Calculated properties

Calculations on monoclinic Ba$_2$CoAs$_2$ [C2/m] with r2SCAN+rVV10 yield a formation energy of -0.9 eV per atom.

With r²SCAN, we obtain for tetragonal Zr$_5$RuSb$_2$ [I4/mcm] a volume of 22 Å³ per atom.

Calculations on Ca2CdAs2 [Cmc21] with r2SCAN+rVV10 yield a formation energy of -1.1 eV per atom.

Calculations on orthorhombic RbAuSe [Cmcm] with HSE06, on r2SCAN+rVV10's cells yield a slope of the HSE06 band gap with pressure of -19 meV per GPa and a HSE06 gap's slope with the logarithm of the volume of 0.34 eV.